Computed values

diffusion of the pair of substitutional Cu and a vacancy on Ni sites along the Σ7 (321)[-111] symmetric tilt grain boundary in CsCl-type NiAl was studied in DFT (r2SCAN) (remark: not checked against measurements), where its defect segregation energy with respect to bulk NiAl (negative = bound) equals -0.37 eV.
P diffusion along the (11-24)[1-100] symmetric tilt grain boundary in hcp Ru was studied in DFT (PBEsol) (remark: the same calculation in r2SCAN missed its lab check), where its activation energy for diffusion along [1-100] (including any defect formation energy) equals 2.62 eV, its activation energy for diffusion along [22-4-3] (including any defect formation energy) equals 2.33 eV, its activation energy in the easiest direction minus the bulk value equals -1.64 eV and its activation enthalpy of s·δ·D_gb relative to volume diffusion, lowest-energy direction equals -3.86 eV.
A carbon atom occupying an oxygen lattice site in monoclinic ZrO2 (3-fold Zr-coordinated O site, mean distance 2.09 Å, total magnetic moment 1 μB for q = +3 and 2 μB for q = +2) was studied in hybrid DFT (HSE06) (remark: it has rearranged away from the named sites; one charge is never the lowest (negative U); the spin is unsure), where its configuration-coordinate difference ΔQ between the q = +3 and q = +2 equilibrium geometries equals 5.92 amu^½ Å and its largest atomic displacement between the +3 and +2 charge states equals 1.03 Å.
Within BEEF-vdW on rescaled rev-vdW-DF2 geometries, Rh in place of one Mo atom 2.3 Å below the stepped Mo(321) surface (remark: the same calculation in rev-vdW-DF2 missed its lab check on pure metals) is found to have an E_f(Rh_Mo) with respect to solid Rh and Mo of 0.82 eV and an energy of segregation from the corresponding site 4.0 Å deep to this site (negative if favorable) of 0.35 eV.
Within HSE06 on r2SCAN geometries, an In atom (bonded to 5 O; 3.73 Å from the defect) at an O vacancy with one H 4.0 Å away (charge -1; as H on metal; the missing O was bonded to 2 Ga and 2 Zn; the metals nearest to the vacant site are Ga at 1.3 Å, Zn at 1.8 Å, Zn at 2.0 Å, Zn at 3.1 Å and Ga at 3.6 Å) in amorphous In-Ga-Zn-O (In:Ga:Zn = 1:3:6) (remark: such values missed their lab check, which had only other elements; a learned potential made the glass; metals trap two of the electrons, and in HSE06 such forms are almost never as stable as charge +1; includes a lasting rearrangement of the glass) is found to have a quadrupole coupling constant C_Q of ¹¹⁵In of 264 MHz.
A C atom (in C12H15Hf; bonded to 3 H and C; one of 2 alike) of the adsorbed product of the step O-Hf(MeCp)2(OMe)* → O-HfH(MeCp)2* + H2C=O (earlier: Hf(MeCp)2Me(OMe) binds at O-H and loses Me as CH4) on SiO2(101) (α-cristobalite, single SiOH: 4.9 nm⁻²) (θ = 0.61 nm⁻²) was studied in r2SCAN ΔSCF on r2SCAN+rVV10 geometries (remark: not checked against measurements; the product may have lower forms), where its core-level C 1s binding-energy shift (relative to C bonded to 3 H and C in gaseous Hf(MeCp)2Me(OMe)) equals 0.12 eV.
the protonolysis reaction IrCl3(g) + H2O2(g) → Ir(OOH)Cl2(g) + HCl(g) was studied in transition-state theory with Eckart tunneling on PBE0-D3(BJ)//ωB97X-D3(BJ) (remark: the same calculation in ωB97M-V missed its lab check on rates; overstated, as the saddle lies below the reactants; strong spin-orbit coupling is left out), where its log10 k_HPL at 100 °C (k in cm³/molecule/s) equals -12.4, its log10 k_HPL at 200 °C (k in cm³/molecule/s) equals -12.1, its log10 k_HPL at 300 °C (k in cm³/molecule/s) equals -12.2 and its log10 k_HPL at 400 °C (k in cm³/molecule/s) equals -12.4.
Within r2SCAN-D4//ωB97X-D3(BJ), the gas-phase dissociative ionization e⁻ + ScEt2(OH) → ScEt2⁺ (rearranged) + OH + 2 e⁻ (remark: not checked against measurements) is found to have a thermochemical threshold at 0 K of 10.76 eV.